* a-InGaZnO (In:Ga:Zn = 2:1:1), O atom (bonded to 2 In and 1 Ga; 3.99 Å from the defect) at an O vacancy holding one H (charge -1; as H on metal; the missing O was bonded to 1 In, 1 Ga and 1 Zn; nearest metals Ga at 1.5 Å, In at 1.8 Å, Zn at 2.1 Å, In at 3.6 Å and In at 3.6 Å): r2SCAN (remark: such values missed their lab check; a learned potential made the glass; it may ionize in a larger cell; metals trap two of the electrons, and in HSE06 such forms are almost never as stable as charge +1) quadrupole coupling C_Q of ¹⁷O 5.17 MHz, field-gradient asymmetry η 0.52